First-principles data

GeRuSc(10-10) surface in P-62m, 5.9 Å film | DFT (LDA) | E_vac − E_F: 4.10 eV
HfNbO8Ta2(010) surface in Imm2, 7.0 Å film | DFT-PBE | surface energy γ: 0.71 J/m^2
anatase-type zirconia(110) surface in I41/amd, 5.6 Å film | HSE06@PBE | calculated band-gap energy: 5.82 eV [experimental value: bulk ZrO2 (phase not stated): band gap 5.8 eV]
In2GaSb3 in P3m1, neutral In vacancy (site 1 of 2), 24-atom cell | PBE+D3 | density of states within about 0.4 eV of the Fermi energy: 0.352 states/eV per atom